Calculated properties

crystal & space group & system & measured & theory & remark & result \\
\hline
C$_3$Nb$_3$Pd$_4$ & P3 & - & - & r²SCAN & - & crystal density 9.55 g/cc; formation energy with respect to competing phases 160 meV/atom; E$_{coh}$ 6.15 eV/atom; density of states at the Fermi energy 0.53 per eV per atom \\
Rh$_3$V$_5$ & P$\bar{4}$m2 & double counting: fixed, bands: r2scan, kelvin: 600 & - & r2SCAN+DMFT at 600 K with a fixed double counting & - & magnetic-ion character at the poorer band edge in DMFT, set to 0 if gapless or if a wide band determines the gap 0.00 % \\
Mo9Ge & R-3m & no spin & - & r²SCAN & - & crystal density 10.05 g/cc; E$_{coh}$ 5.45 eV/atom; density of states at the Fermi energy 0.529 per eV per atom \\
ZrTa2O7 & P21/c & - & - & r2SCAN+rVV10 & - & net magnetic moment μ 0.00 μ_B/atom \\
AlCo$_4$Fe$_4$MnSi$_3$Ti$_3$ & Fm$\bar{3}$m & - & - & r²SCAN & - & atomic volume 11.4 Å³ per atom \\
vivianite-type Mg$_3$(PO$_4$)$_2$·8H$_2$O & - & - & - & r2SCAN+rVV10 & - & net magnetic moment μ 0.00 μ_B/atom \\
AsNi$_2$O$_5$ & C2/c & - & - & r2SCAN+U & - & shear elastic modulus 63 GPa; Young's modulus of elasticity 159 GPa \\
FeMg$_{14}$O$_{16}$Zn & Pmmm & - & - & r2SCAN+U & - & compression modulus 169 GPa \\
Ag2PtSe3 & P-31m & no spin & - & r2SCAN+rVV10 & - & crystal density 7.90 g/cc; E$_{coh}$ 3.64 eV/atom \\
CrCuMgTe$_3$ & P$\bar{3}$1m & - & - & r2SCAN+rVV10 & - & atomic volume 24.6 Å³ per atom \\
Mn2VS3 & R-3c & - & - & r2SCAN+rVV10 & - & highest magnetic moment on any atom 4.17 μ_B; μ_0M_s 0.00 T; energy gain of the FM state over the most stable alternative spin configuration -234 meV per magnetic atom \\
CoPd$_2$Ti & P4/mmm & double counting: fixed, bands: r2scan, kelvin: 600 & - & r2SCAN+DMFT at 600 K with a fixed double counting, paramagnetic & - & DMFT spectral gap in the paramagnetic state 0.0 eV; maximum persistent local magnetic moment along one axis in the paramagnetic state (DMFT) 0.51 μ_B \\
MnAlZrO5 & Cc & - & - & r2SCAN+U & the magnetic order is undecided & highest magnetic moment on any atom 3.36 μ_B; μ_0M_s 0.54 T; energy gain of the FM state over the most stable alternative spin configuration 0.0 meV per magnetic atom \\
AsBa$_2$FO$_4$ & C2/m & - & - & r²SCAN & - & ΔE$_f$ -2.75 eV/atom \\
SrAg3GaSe4 & C2/c & - & - & r²SCAN & - & net magnetic moment μ 0.00 μ_B/atom \\
Mn4RhSiB2 & I4/mcm & - & - & r²SCAN & - & highest magnetic moment on any atom 3.04 μ_B; μ_0M_s 0.00 T; absolute value of the spin polarization at E$_F$ 0.00 %; energy gain of the FM state over the most stable alternative spin configuration -14 meV per magnetic atom \\
Ag$_3$Bi$_3$NiSc & Amm2 & - & - & r2SCAN+rVV10 & - & atomic volume 22.4 Å³ per atom \\
HfP$_2$Se$_7$ & C2/c & - & - & r2SCAN+rVV10 & - & atomic volume 28.2 Å³ per atom \\
BCN & Cm & - & - & r2SCAN+rVV10 & - & net magnetic moment μ 0.00 μ_B/atom \\
ReSTe & F$\bar{4}$3m & - & - & r2SCAN+rVV10 & - & shear elastic modulus 51 GPa; Young's modulus of elasticity 128 GPa \\
NaHgAs & P21/m & - & - & r2SCAN+rVV10 & - & net magnetic moment μ 0.00 μ_B/atom \\
MoO$_7$SbY & P$\bar{1}$ & - & - & r2SCAN+rVV10 & - & atomic volume 14.5 Å³ per atom \\
Al$_2$O$_8$P$_2$ & C2/c & - & AlPO4 (hexagonal, P3121): formation enthalpy = -1734 kJ/mol (298.15 K) & r²SCAN & - & ΔE$_f$ -2.77 eV/atom \\
Au$_3$GaO$_4$ & C2 & - & - & r²SCAN & - & atomic volume 14.7 Å³ per atom \\
BaHfSe$_3$ & P6$_3$cm & - & - & r2SCANh & - & net magnetic moment μ 0.00 μ_B/atom \\
O$_3$ZnZr & R$\bar{3}$ & - & - & r²SCAN & - & atomic volume 11.7 Å³ per atom \\
KNi$_2$O$_4$ & P2$_1$/m & - & - & r2SCAN+U & - & crystal density 4.19 g/cc \\
SV & P6$_3$/mmc & - & - & HSE06 & - & theoretical band gap 2.67 eV \\
Al$_{10}$Co$_3$Fe$_7$ & P2/m & (106)-oriented surface & - & PBEsol & - & surface energy σ 2.27 J/m² \\
BiGaO3 & C2/c & (111) surface & - & r²SCAN & - & surface energy σ 0.78 J/m² \\
Bi4Co2O9 & P1 & - & - & r²SCAN & - & ΔE$_f$ -1.18 eV/atom \\
Cr$_2$O$_7$Tm$_2$ & Cm & - & - & r2SCAN+U & - & atomic volume 13.7 Å³ per atom \\